optB88-vdW//rev-vdW-DF2 gives CoCl2(ad) → CoCl(ad) + Cl(ad) on Co/Si-terminated CoSi(100) precovered with 13.7 × 10¹⁴ Si atoms/cm² (1.17 nm² of surface per periodic cell) (remark: the same calculation in rev-vdW-DF2 missed its lab check on clean surfaces' barriers; the surface itself rearranges; the layer rearranges into a higher form than its reference, and a lower one may exist; the saddle has no imaginary mode on a rigid slab) a reverse activation barrier from the separately adsorbed products of 0.80 eV. rev-vdW-DF2 predicts that the reaction CH3C(O)CHC(CH2)O* → CH3C(O)CHCCH2* + O* on Si-terminated IrSi(011) (axes b < a < c) precovered with 15.3 Si per nm² (1.57 nm² cell) (remark: this method missed its lab check on clean surfaces' barriers; the surface itself rearranges; the barrier may be too high, as the path starts above the reactants' lowest state; the layer is metastable) has a reverse activation barrier from the separately adsorbed products of 2.07 eV.